Relaxed structures from a DFT study of these cases:
- a Si dangling bond (backed by three O) with added H near the interface of SiO2 on Si(001) under 1.5% biaxial tension
- a Si dangling bond (backed by three O) near the interface of SiO2 on Si(001) under 1.5% biaxial tension

They can include metastable forms and reference structures, such as a clean host or a free molecule. Learned potentials proposed many of the starting structures, and made any amorphous part.

A periodic cell (H7O69Si133, charge -1), relaxed in r2SCAN:
209
Lattice="11.0519 0 0 0 11.0519 0 0.5807 0.1501 29.684" pbc="T T T"
O 2.85 8.318 0.152
O 8.468 2.729 0.307
Si 1.681 7.198 0.532
Si 4.486 4.171 0.584
Si 3.984 9.435 0.619
Si 1.313 1.225 0.692
Si 7.581 7.45 0.743
Si 9.292 9.189 0.722
Si 7.371 1.595 0.775
Si 9.572 3.836 0.839
Si 2.886 5.502 1.785
Si 0.099 8.29 1.935
Si 5.676 8.31 1.894
Si 5.756 2.81 2.024
Si 8.435 5.577 1.973
Si 8.437 10.985 2.046
Si 2.878 11.056 1.967
Si 0.07 2.638 2.115
Si 1.534 4.134 3.248
Si 4.292 6.86 3.214
Si 4.302 1.394 3.288
Si 9.867 6.867 3.343
Si 1.472 9.681 3.312
Si 7.069 4.213 3.375
Si 6.961 9.693 3.351
Si 9.795 1.272 3.452
Si 2.909 2.774 4.631
Si 2.904 8.265 4.586
Si 8.416 8.28 4.636
Si 5.634 0.027 4.701
Si 8.43 2.763 4.692
Si 0.186 5.492 4.671
Si 5.637 5.547 4.677
Si 0.148 11.001 4.758
Si 1.531 1.389 6.016
Si 7.033 1.403 6.037
Si 9.838 4.125 6.022
Si 4.274 4.151 6.013
Si 1.551 6.901 5.997
Si 7.039 6.921 6.014
Si 9.781 9.635 6.045
Si 4.251 9.658 5.992
Si 8.435 5.519 7.34
Si 0.151 2.752 7.383
Si 5.659 2.785 7.368
Si 2.91 5.534 7.375
Si 5.653 8.307 7.358
Si 11.194 8.262 7.352
Si 2.893 11.049 7.354
Si 8.419 11.058 7.376
Si 4.273 1.395 8.687
Si 9.806 1.381 8.738
Si 1.532 4.141 8.72
Si 7.057 4.157 8.712
Si 4.291 6.924 8.73
Si 9.818 6.887 8.697
Si 1.504 9.668 8.7
Si 7.021 9.693 8.72
Si 8.422 8.277 10.016
Si 2.926 2.769 10.063
Si 8.422 2.78 10.083
Si 5.691 5.541 10.067
Si 11.195 5.512 10.053
Si 2.891 8.314 10.067
Si 11.194 11.04 10.071
Si 5.634 11.1 10.051
Si 1.55 1.379 11.401
Si 6.987 1.429 11.424
Si 4.317 4.158 11.418
Si 9.824 4.159 11.431
Si 1.526 6.886 11.397
Si 7.071 6.925 11.418
Si 9.781 9.641 11.375
Si 4.255 9.741 11.408
Si 11.236 2.76 12.723
Si 11.141 8.223 12.712
Si 5.665 8.358 12.684
Si 8.351 11.021 12.667
Si 2.956 5.544 12.754
Si 8.453 5.55 12.8
Si 2.899 11.099 12.832
Si 5.656 2.829 12.858
Si 9.757 1.345 13.911
Si 1.46 9.591 14.009
Si 1.589 4.135 14.083
Si 4.34 7.011 14.056
Si 6.998 9.692 14.098
Si 7.079 4.236 14.212
Si 9.82 6.908 14.199
Si 4.273 1.457 14.251
Si 11.044 10.933 15.235
Si 8.533 2.731 15.367
Si 2.868 8.304 15.387
Si 11.28 5.476 15.452
Si 5.833 5.863 15.498
Si 8.387 8.346 15.475
Si 5.686 11.093 15.52
Si 3.084 3.048 15.617
O 1.052 0.91 15.953
Si 10.281 3.7 16.63
Si 4.267 4.73 16.713
Si 4.101 9.785 16.717
Si 9.529 9.932 16.734
Si 7.404 1.197 16.752
Si 1.818 6.67 16.752
Si 0.831 2.042 17.093
O 2.346 2.651 17.084
Si 7.013 7.274 17.062
O 3.05 5.707 17.275
O 8.48 11.101 17.259
H 3.19 10.718 17.441
O 6.893 2.102 18.015
O 5.104 4.087 17.956
H 9.861 4.083 17.993
O 1.053 7.327 18.036
O 10.143 9.149 18.04
Si 5.506 8.708 18.203
O 11.378 1.244 18.407
Si 6.436 3.515 18.674
O 7.661 4.595 18.668
O 9.675 6.592 18.74
Si 10.75 7.823 18.771
Si 8.094 6.164 18.924
O 6.13 9.997 19.033
O 4.913 7.684 19.347
Si 11.156 1.237 20.013
O 5.998 3.22 20.179
O 11.164 8.281 20.264
O 9.57 1.2 20.402
O 0.818 2.587 20.515
O 7.813 6.469 20.498
Si 5.832 10.583 20.529
O 4.899 0.847 20.564
O 0.747 10.905 20.587
O 3.415 2.962 20.808
Si 4.902 2.4 21.037
Si 4.691 7.847 20.956
O 1.776 5.008 21.116
O 7.254 11.006 21.144
O 3.171 7.376 21.258
O 5.027 9.403 21.317
Si 11.129 9.574 21.251
Si 1.945 3.389 21.356
Si 8.788 0.268 21.502
O 9.571 9.904 21.555
O 5.669 6.915 21.824
Si 7.164 6.319 21.996
Si 2.461 6.148 22.055
O 7.078 4.757 22.434
O 5.422 2.605 22.552
O 0.85 9.236 22.617
O 8.848 1.01 22.918
O 1.689 2.927 22.874
O 3.603 5.335 22.862
O 1.424 6.744 23.126
O 7.946 7.178 23.107
Si 6.356 3.65 23.384
H 2.058 3.416 23.618
Si 0.749 8.076 23.753
O 10.286 7.725 24.075
O 7.43 2.793 24.213
Si 8.202 1.378 24.355
O 5.412 4.422 24.439
Si 4.014 5.212 24.417
Si 8.74 7.548 24.503
O 7.109 0.225 24.756
O 4.211 6.687 25.032
O 2.795 4.348 25.071
O 1.521 8.562 25.077
O 8.277 9.015 25.059
H 9.568 4.568 25.162
O 9.43 1.546 25.383
O 5.712 8.901 25.431
H 2.929 10.605 25.55
O 8.506 6.492 25.649
Si 7.026 9.872 25.589
O 0.806 2.724 25.88
Si 4.813 7.724 26.13
Si 2.329 9.427 26.186
Si 2.085 3.596 26.336
Si 10.389 2.257 26.501
Si 9.196 5.123 26.497
O 3.523 8.477 26.786
O 3.215 2.619 26.968
O 5.367 4.165 27.092
O 7.043 10.358 27.148
O 9.7 3.521 27.18
O 5.675 6.826 27.18
O 10.426 6.005 27.271
O 1.73 4.74 27.407
O 1.315 9.934 27.351
O 10.737 1.028 27.536
O 5.453 1.457 27.471
O 7.806 5.084 27.467
Si 4.643 2.844 27.683
Si 6.266 5.39 27.716
Si 6.257 0.249 28.197
Si 0.602 5.58 28.209
Si 11.336 10.781 28.271
O 10.176 9.78 28.836
O 1.437 6.825 28.894
H 7.904 7.313 28.994
O 5.21 10.352 29.007
O 7.331 0.948 29.179
H 2.41 2.231 29.304
O 4.452 3.162 29.272
O 5.954 5.346 29.338
O 11.128 4.648 29.421
O 1.019 0.192 29.647

A periodic cell (H7O69Si133, charge -1), relaxed in r2SCAN:
209
Lattice="11.0519 0 0 0 11.0519 0 0.5807 0.1501 29.684" pbc="T T T"
O 2.872 8.362 0.163
O 8.456 2.771 0.252
Si 1.337 1.325 0.622
Si 4.559 4.204 0.592
Si 1.698 7.274 0.6
Si 4.008 9.486 0.609
Si 9.341 9.29 0.705
Si 7.391 1.613 0.764
Si 9.568 3.865 0.81
Si 7.621 7.551 0.751
Si 2.92 5.537 1.77
Si 2.874 0.065 1.925
Si 8.459 5.638 1.941
Si 5.698 8.374 1.9
Si 5.791 2.835 2.037
Si 0.122 8.38 1.966
Si 0.081 2.685 2.088
Si 8.471 11.044 2.062
Si 1.546 4.18 3.229
Si 4.316 6.905 3.205
Si 4.304 1.433 3.273
Si 9.88 6.924 3.332
Si 1.5 9.757 3.32
Si 7.102 4.263 3.363
Si 6.979 9.75 3.354
Si 9.821 1.334 3.455
Si 2.914 2.815 4.617
Si 2.921 8.311 4.576
Si 8.423 8.323 4.632
Si 5.637 0.072 4.694
Si 8.449 2.815 4.691
Si 0.197 5.539 4.654
Si 5.655 5.587 4.665
Si 0.165 11.059 4.764
Si 1.544 1.439 6.02
Si 7.039 1.448 6.024
Si 4.282 4.191 5.997
Si 9.853 4.173 6.018
Si 1.56 6.945 5.982
Si 7.048 6.96 6.009
Si 4.262 9.696 5.988
Si 9.791 9.678 6.034
Si 8.44 5.556 7.335
Si 0.145 8.297 7.34
Si 2.899 11.083 7.349
Si 8.419 0.042 7.363
Si 0.156 2.794 7.381
Si 5.659 2.821 7.356
Si 2.914 5.569 7.36
Si 5.657 8.34 7.353
Si 4.277 1.428 8.681
Si 9.804 1.414 8.726
Si 1.535 4.178 8.713
Si 7.056 4.188 8.701
Si 9.82 6.922 8.69
Si 4.29 6.954 8.72
Si 1.504 9.699 8.69
Si 7.024 9.726 8.711
Si 5.632 0.073 10.044
Si 11.19 5.54 10.046
Si 8.417 8.305 10.009
Si 2.92 2.796 10.054
Si 8.412 2.802 10.073
Si 5.684 5.564 10.054
Si 2.883 8.338 10.056
Si 11.186 11.066 10.057
Si 1.54 1.4 11.387
Si 6.983 1.446 11.421
Si 4.31 4.18 11.407
Si 9.813 4.18 11.416
Si 1.517 6.912 11.391
Si 7.061 6.945 11.404
Si 9.775 9.666 11.367
Si 4.246 9.763 11.394
Si 11.216 2.772 12.707
Si 2.941 5.561 12.741
Si 11.128 8.247 12.706
Si 5.646 8.37 12.668
Si 8.344 11.035 12.668
Si 5.639 2.84 12.847
Si 8.436 5.561 12.785
Si 2.883 11.113 12.818
Si 9.749 1.359 13.917
Si 4.317 7.027 14.046
Si 1.445 9.613 14.009
Si 1.567 4.144 14.058
Si 6.979 9.692 14.082
Si 4.252 1.464 14.239
Si 7.059 4.242 14.195
Si 9.799 6.919 14.179
Si 11.017 10.931 15.248
Si 8.502 2.737 15.362
Si 11.257 5.485 15.42
Si 2.845 8.317 15.387
Si 5.801 5.857 15.475
Si 8.345 8.325 15.465
Si 5.662 11.088 15.498
Si 3.044 3.048 15.598
O 1.004 0.872 16.038
Si 10.252 3.719 16.606
Si 7.374 1.181 16.731
Si 4.228 4.727 16.682
Si 1.784 6.67 16.735
Si 4.095 9.784 16.719
Si 9.487 9.905 16.716
Si 0.787 2.066 17.113
O 2.306 2.665 17.067
Si 6.981 7.233 17.053
O 8.452 11.088 17.239
O 3.018 5.707 17.251
H 3.194 10.72 17.451
O 5.062 4.065 17.914
O 6.829 2.054 17.999
H 9.846 4.122 17.967
O 0.997 7.294 18.021
O 10.095 9.118 18.023
Si 5.482 8.665 18.196
O 11.316 1.363 18.47
Si 6.371 3.469 18.649
O 7.615 4.526 18.636
O 9.616 6.562 18.747
Si 10.695 7.791 18.758
Si 8.044 6.092 18.915
O 6.142 9.914 19.054
O 4.845 7.636 19.31
Si 11.035 1.238 20.058
O 5.886 3.174 20.141
O 11.111 8.249 20.248
O 9.448 1.151 20.426
O 4.828 0.773 20.474
O 7.749 6.322 20.499
Si 5.772 10.516 20.53
O 0.65 10.887 20.548
O 0.634 2.554 20.712
O 3.28 2.86 20.706
Si 4.609 7.783 20.921
Si 4.778 2.322 20.958
O 1.689 4.918 21.182
O 3.091 7.298 21.209
Si 11.064 9.549 21.223
O 7.159 10.957 21.214
O 4.936 9.34 21.292
Si 1.887 3.303 21.414
Si 8.705 0.207 21.548
O 9.502 9.845 21.543
O 5.601 6.852 21.775
Si 7.055 6.182 21.974
Si 2.392 6.095 22.06
O 5.23 2.518 22.485
O 6.919 4.641 22.465
O 0.835 9.242 22.57
O 3.564 5.338 22.86
O 8.821 0.912 22.98
O 1.967 2.86 22.961
O 1.338 6.731 23.096
O 7.871 7.036 23.077
Si 6.174 3.496 23.373
H 1.177 2.681 23.489
Si 0.706 8.089 23.705
O 10.204 7.834 23.977
O 7.194 2.548 24.154
Si 8.025 1.172 24.388
Si 3.951 5.192 24.415
Si 8.746 7.334 24.416
O 5.248 4.241 24.462
H 10.891 2.01 24.625
O 7.055 10.91 24.604
O 4.343 6.657 24.965
O 1.455 8.539 25.048
O 2.694 4.603 25.207
O 8.883 5.942 25.225
O 8.103 8.53 25.314
O 5.565 8.896 25.543
O 8.97 1.325 25.643
Si 6.986 9.668 25.64
H 3.001 10.463 25.58
Si 10.428 2.183 26.047
Si 4.75 7.645 26.168
Si 2.293 9.333 26.193
O 0.9 2.959 26.368
O 9.568 3.612 26.422
Si 2.225 3.771 26.514
Si 9.297 5.175 26.602
O 3.392 8.275 26.811
O 3.471 2.807 26.905
O 5.799 4.114 27.136
O 7.105 10.283 27.147
O 10.751 1.012 27.247
O 10.624 5.968 27.187
O 5.68 6.799 27.214
O 1.291 9.887 27.336
O 5.575 1.433 27.427
Si 4.882 2.877 27.649
O 8.016 5.447 27.596
O 2.051 4.911 27.676
Si 6.415 5.463 27.799
Si 11.325 10.878 28.136
Si 6.336 0.213 28.172
Si 0.732 5.618 28.269
O 10.186 9.912 28.831
O 1.325 6.928 29.039
H 7.916 7.468 29.001
O 5.243 10.356 28.977
O 7.379 0.907 29.196
O 4.63 3.195 29.232
O 11.061 4.602 29.298
H 2.538 2.406 29.356
O 6.073 5.4 29.404
O 1.042 0.387 29.465

A periodic cell (H7O69Si133, net moment 1 μB), relaxed in r2SCAN:
209
Lattice="11.0519 0 0 0 11.0519 0 0.5807 0.1501 29.684" pbc="T T T"
O 2.861 8.318 0.158
O 8.449 2.736 0.26
Si 1.709 7.218 0.642
Si 1.331 1.291 0.726
Si 4.477 4.164 0.669
Si 3.985 9.444 0.657
Si 7.37 1.596 0.807
Si 7.593 7.504 0.791
Si 9.302 9.236 0.756
Si 9.558 3.813 0.874
Si 2.885 5.5 1.853
Si 5.674 8.337 1.935
Si 2.872 0.019 1.98
Si 8.452 5.598 1.973
Si 0.101 8.327 1.974
Si 5.768 2.806 2.067
Si 8.437 11.004 2.085
Si 0.057 2.643 2.16
Si 4.293 1.4 3.318
Si 1.519 4.14 3.296
Si 4.302 6.874 3.255
Si 1.477 9.705 3.346
Si 7.085 4.232 3.394
Si 9.867 6.886 3.366
Si 6.955 9.714 3.39
Si 9.784 1.283 3.499
Si 2.902 8.275 4.603
Si 8.41 8.29 4.646
Si 5.623 0.04 4.726
Si 2.902 2.778 4.652
Si 8.423 2.779 4.713
Si 0.175 5.506 4.694
Si 5.644 5.556 4.694
Si 0.145 11.01 4.783
Si 1.527 1.397 6.038
Si 9.83 4.134 6.042
Si 4.271 4.158 6.024
Si 1.547 6.91 6.012
Si 7.04 6.932 6.03
Si 4.244 9.663 6.011
Si 7.024 1.417 6.054
Si 9.775 9.637 6.058
Si 8.427 5.524 7.346
Si 5.647 2.791 7.373
Si 11.195 2.757 7.388
Si 2.905 5.537 7.375
Si 5.645 8.31 7.36
Si 11.184 8.264 7.354
Si 2.883 11.05 7.36
Si 8.409 11.062 7.373
Si 4.262 1.397 8.688
Si 9.795 1.382 8.736
Si 1.525 4.142 8.718
Si 7.048 4.16 8.713
Si 4.283 6.925 8.73
Si 9.81 6.888 8.7
Si 1.493 9.668 8.701
Si 7.012 9.695 8.718
Si 11.185 5.507 10.041
Si 8.409 8.275 10.003
Si 5.621 11.097 10.038
Si 2.912 2.766 10.053
Si 8.409 2.777 10.071
Si 5.678 5.538 10.057
Si 2.878 8.312 10.054
Si 11.179 11.038 10.06
Si 1.534 1.375 11.389
Si 6.974 1.422 11.408
Si 4.304 4.151 11.403
Si 9.812 4.154 11.416
Si 1.516 6.879 11.38
Si 7.058 6.92 11.405
Si 9.766 9.636 11.36
Si 4.24 9.738 11.393
Si 8.335 11.012 12.645
Si 11.218 2.755 12.706
Si 2.941 5.535 12.731
Si 11.125 8.212 12.681
Si 5.645 8.347 12.661
Si 5.64 2.815 12.832
Si 8.438 5.54 12.778
Si 2.881 11.09 12.811
Si 9.738 1.335 13.89
Si 4.317 7 14.036
Si 1.438 9.578 13.98
Si 1.574 4.131 14.063
Si 6.976 9.679 14.071
Si 4.256 1.447 14.227
Si 7.063 4.215 14.181
Si 9.81 6.896 14.17
Si 11.025 10.919 15.2
Si 8.506 2.713 15.345
Si 11.263 5.472 15.436
Si 2.832 8.286 15.362
Si 8.377 8.333 15.439
Si 5.81 5.829 15.462
Si 5.663 11.073 15.494
Si 3.074 3.042 15.584
O 1.046 0.887 15.92
Si 10.259 3.688 16.596
Si 7.379 1.171 16.722
Si 4.24 4.722 16.694
Si 1.794 6.662 16.748
Si 4.081 9.75 16.686
Si 9.507 9.921 16.699
Si 0.822 2.04 17.03
Si 7.012 7.223 17.009
O 2.337 2.639 17.059
O 3.031 5.702 17.278
O 8.459 11.084 17.252
H 3.205 10.658 17.484
O 6.846 2.053 18.01
H 9.863 4.046 17.977
O 5.063 4.071 17.961
O 10.11 9.136 18.024
O 1.04 7.317 18.059
Si 5.489 8.626 18.129
O 11.389 1.241 18.364
Si 6.393 3.472 18.642
O 7.629 4.537 18.681
O 9.656 6.563 18.734
Si 10.714 7.81 18.743
Si 8.08 6.109 18.873
O 6.113 9.912 18.986
O 4.923 7.605 19.314
Si 11.142 1.224 19.943
O 5.943 3.16 20.166
O 9.543 1.195 20.316
O 11.054 8.283 20.268
O 4.855 0.745 20.534
O 0.779 2.557 20.523
O 7.832 6.368 20.493
Si 5.812 10.492 20.461
O 0.714 10.897 20.552
O 3.383 2.874 20.907
Si 4.705 7.766 20.907
Si 4.871 2.293 20.986
O 1.77 4.965 21.104
O 7.231 10.958 21.068
O 3.177 7.334 21.24
Si 11.094 9.583 21.228
O 5.072 9.306 21.307
Si 8.74 0.299 21.399
Si 1.897 3.346 21.367
O 9.574 9.994 21.667
O 5.656 6.792 21.794
Si 7.152 6.212 21.943
Si 2.449 6.118 22.019
O 5.462 2.443 22.525
O 7.096 4.633 22.455
O 0.853 9.225 22.576
O 8.647 1.201 22.764
O 3.593 5.306 22.844
O 1.581 2.945 22.899
O 1.416 6.719 23.104
O 7.905 7.029 23.123
Si 6.238 3.59 23.312
H 1.99 3.427 23.624
Si 0.746 8.068 23.699
O 10.257 7.745 24.006
Si 8.268 1.165 24.3
O 7.253 2.631 24.417
O 5.357 4.337 24.419
Si 3.978 5.21 24.395
Si 8.794 7.29 24.454
O 7.386 10.936 24.706
O 4.218 6.663 25.023
O 2.766 4.371 25.065
O 1.458 8.551 25.053
O 9.518 1.515 25.224
H 7.113 2.949 25.33
O 8.883 5.88 25.271
O 8.186 8.495 25.38
O 5.65 8.884 25.483
H 2.916 10.577 25.48
Si 7.077 9.638 25.7
O 0.846 2.757 25.923
Si 2.253 9.451 26.148
Si 4.721 7.716 26.159
Si 10.41 2.268 26.383
Si 2.14 3.632 26.373
O 9.544 3.628 26.669
Si 9.203 5.236 26.735
O 3.414 8.46 26.768
O 3.319 2.694 26.948
O 5.608 4.102 27.108
O 5.585 6.816 27.206
O 1.209 10.055 27.233
O 7.084 10.316 27.167
O 5.516 1.431 27.427
O 1.751 4.787 27.409
O 10.465 6.048 27.353
O 10.605 1.132 27.514
O 7.835 5.396 27.574
Si 4.745 2.834 27.707
Si 6.239 5.451 27.823
Si 6.279 0.214 28.23
Si 0.656 5.574 28.311
Si 11.288 10.876 28.256
O 10.166 9.869 28.85
O 1.443 6.796 29.004
H 7.879 7.416 29.036
O 5.206 10.334 28.995
O 7.345 0.951 29.176
O 4.522 3.178 29.261
O 11.062 4.5 29.308
H 2.462 2.362 29.405
O 5.922 5.375 29.401
O 1.06 0.334 29.531

A periodic cell (H7O69Si133, charge -1), relaxed in r2SCAN:
209
Lattice="11.0519 0 0 0 11.0519 0 0.5807 0.1501 29.684" pbc="T T T"
O 2.823 8.293 0.154
O 8.446 2.718 0.283
Si 1.648 7.175 0.539
Si 4.429 4.174 0.643
Si 3.951 9.418 0.62
Si 1.293 1.229 0.701
Si 7.351 1.587 0.782
Si 9.564 3.804 0.849
Si 7.557 7.471 0.771
Si 9.268 9.198 0.752
Si 2.83 5.49 1.827
Si 0.08 8.285 1.943
Si 5.643 8.309 1.914
Si 5.738 2.804 2.037
Si 8.421 5.571 1.954
Si 2.853 11.045 1.97
Si 11.09 2.609 2.148
Si 8.411 10.988 2.074
Si 4.265 6.85 3.229
Si 4.281 1.383 3.293
Si 1.492 4.118 3.277
Si 9.843 6.857 3.341
Si 1.454 9.671 3.32
Si 7.061 4.209 3.375
Si 6.929 9.691 3.367
Si 9.769 1.255 3.487
Si 2.887 2.762 4.639
Si 2.884 8.257 4.597
Si 8.392 8.271 4.637
Si 5.609 0.024 4.716
Si 8.409 2.759 4.706
Si 0.153 5.486 4.685
Si 5.622 5.537 4.679
Si 0.131 10.983 4.774
Si 1.513 1.378 6.025
Si 7.011 1.398 6.046
Si 4.257 4.141 6.015
Si 9.814 4.119 6.036
Si 1.529 6.892 6.003
Si 7.02 6.912 6.017
Si 4.229 9.65 6.002
Si 9.76 9.618 6.051
Si 8.413 5.513 7.348
Si 11.186 2.744 7.387
Si 5.639 2.778 7.374
Si 2.894 5.524 7.375
Si 5.636 8.299 7.361
Si 11.174 8.251 7.358
Si 2.874 11.04 7.362
Si 8.401 11.05 7.377
Si 4.256 1.387 8.69
Si 9.79 1.372 8.738
Si 1.517 4.131 8.72
Si 7.039 4.149 8.716
Si 4.275 6.914 8.729
Si 9.802 6.876 8.702
Si 1.486 9.658 8.703
Si 7.006 9.684 8.721
Si 8.408 8.27 10.016
Si 5.62 11.092 10.05
Si 2.911 2.761 10.063
Si 8.407 2.771 10.082
Si 5.675 5.534 10.066
Si 11.182 5.502 10.052
Si 2.877 8.306 10.064
Si 11.178 11.033 10.069
Si 1.537 1.368 11.397
Si 6.974 1.419 11.42
Si 4.305 4.15 11.414
Si 9.812 4.149 11.426
Si 1.515 6.878 11.392
Si 7.059 6.916 11.414
Si 9.767 9.635 11.371
Si 4.243 9.731 11.404
Si 11.223 2.748 12.715
Si 2.948 5.539 12.746
Si 11.132 8.219 12.702
Si 5.655 8.35 12.678
Si 8.336 11.011 12.663
Si 8.442 5.541 12.792
Si 2.889 11.089 12.825
Si 5.645 2.821 12.852
Si 9.743 1.335 13.902
Si 1.454 9.58 14.002
Si 1.582 4.125 14.064
Si 4.335 7.002 14.05
Si 6.986 9.679 14.094
Si 4.266 1.445 14.242
Si 7.069 4.228 14.203
Si 9.81 6.904 14.182
Si 11.038 10.927 15.221
Si 8.521 2.723 15.356
Si 11.275 5.475 15.421
Si 2.867 8.298 15.38
Si 5.833 5.858 15.492
Si 8.382 8.336 15.467
Si 5.677 11.082 15.514
Si 3.083 3.044 15.595
O 1.05 0.918 15.915
Si 10.271 3.711 16.598
Si 7.398 1.184 16.741
Si 4.266 4.72 16.698
Si 1.816 6.654 16.725
Si 4.101 9.77 16.72
Si 9.527 9.924 16.72
Si 0.821 2.059 17.045
O 2.34 2.654 17.06
Si 7.019 7.258 17.063
O 8.474 11.088 17.247
O 3.045 5.692 17.257
H 3.188 10.7 17.447
O 5.101 4.072 17.941
O 6.884 2.082 18.008
H 9.867 4.088 17.968
O 1.04 7.301 18.002
O 10.135 9.132 18.023
Si 5.514 8.694 18.202
O 11.34 1.271 18.351
Si 6.429 3.496 18.663
O 7.659 4.57 18.657
O 9.67 6.584 18.759
Si 10.752 7.809 18.751
Si 8.094 6.135 18.933
O 6.142 9.982 19.031
O 4.931 7.668 19.349
Si 11.13 1.272 19.954
O 5.979 3.198 20.166
O 11.216 8.287 20.221
O 9.549 1.211 20.353
O 4.885 0.822 20.544
O 0.768 2.632 20.463
O 7.813 6.397 20.517
Si 5.839 10.571 20.524
O 0.755 10.947 20.502
O 3.369 2.945 20.707
Si 4.85 2.384 20.99
Si 4.708 7.829 20.959
O 1.77 5.024 21.096
O 7.257 11.012 21.145
Si 11.173 9.605 21.172
Si 1.923 3.399 21.299
O 3.18 7.381 21.254
O 5.059 9.381 21.323
Si 8.807 0.253 21.456
O 9.603 9.896 21.463
O 5.669 6.874 21.824
Si 2.445 6.164 22.043
Si 7.15 6.246 22.008
O 5.289 2.613 22.521
O 7.051 4.685 22.456
O 0.955 9.311 22.514
O 1.689 2.917 22.814
O 8.931 0.954 22.89
O 3.578 5.349 22.86
O 1.381 6.787 23.082
O 7.925 7.101 23.131
Si 6.293 3.57 23.376
H 2.079 3.38 23.564
Si 0.754 8.171 23.654
O 10.239 7.997 23.864
O 7.305 2.576 24.121
Si 8.232 1.271 24.313
O 5.379 4.365 24.447
Si 3.999 5.191 24.408
Si 8.846 7.434 24.451
O 7.291 11.046 24.72
O 2.767 4.337 25.041
O 4.199 6.656 25.045
O 1.48 8.618 25.014
O 9.438 1.57 25.342
O 9.09 6.156 25.335
O 8.199 8.655 25.326
O 5.643 8.898 25.449
Si 7.043 9.727 25.649
H 2.884 10.643 25.572
H 8.147 4.176 25.755
O 0.876 2.627 25.852
Si 4.734 7.727 26.143
Si 2.265 9.451 26.163
Si 2.091 3.591 26.323
Si 10.436 2.229 26.449
Si 9.02 5.036 26.609
O 3.43 8.472 26.763
O 3.271 2.689 26.971
O 9.862 3.574 27.084
O 5.489 4.181 27.168
O 5.568 6.872 27.243
O 7.02 10.325 27.166
O 1.653 4.742 27.348
O 1.236 9.924 27.326
O 10.293 5.963 27.429
O 10.687 1.024 27.528
O 5.468 1.464 27.487
Si 4.693 2.873 27.707
O 7.805 5.464 27.697
Si 6.22 5.491 27.836
Si 6.239 0.229 28.209
Si 11.593 5.534 28.233
Si 11.294 10.783 28.273
O 1.406 6.771 28.919
O 10.136 9.8 28.865
H 7.864 7.403 29.019
O 5.172 10.344 29.007
O 7.318 0.91 29.201
H 2.402 2.262 29.34
O 4.455 3.171 29.291
O 5.845 5.423 29.435
O 11.195 4.537 29.456
O 1.016 0.206 29.619
